crystal & symmetry & method & formation enthalpy [eV atom⁻¹] \\
\hline
Cs3AlTe3 & P21/c & r2SCAN+rVV10 & -1.18 \\
KBaP7 & P21/m & r2SCAN+rVV10 & -0.49 \\
Co2LaB2 & I4/mmm, No. 139 & r2SCAN & -0.44 \\
La2NdAl6 & P6/mmm & r2SCAN & -0.51 \\
GdZrSb & I4/mmm & r2SCAN+rVV10 & -0.95 \\
Th5Ac2Si12 & P6/mmm, No. 191 & r2SCAN+rVV10 & -0.60 \\
LaB4N5 & P21, No. 4 & r2SCAN+rVV10 & -1.44 \\
CrLaSe3 & Pnma, No. 62 & r2SCAN+rVV10 & -1.62 \\
Sc2CO & R-3m, No. 166 & HSE06+D3 & -2.15 \\
RuAsSe & P21/c, No. 14 & r2SCAN+rVV10 & -0.50 \\
LiSiS & P-3m1, No. 164 & r2SCAN & -0.91 \\
Ni2NbSe6 & P-3m1 & r2SCAN+rVV10 & -0.54 \\
PtPrP & P-6m2, No. 187 & r2SCAN & -1.49 \\
TbAl2Si2 & P-3m1 & r2SCAN & -0.43 \\
SnCdPt2NdLaGe2 & Immm, No. 71 & PBEsol & -0.88 \\
delafossite CuAlO2 & R-3m & r2SCAN+rVV10 & -2.34 \\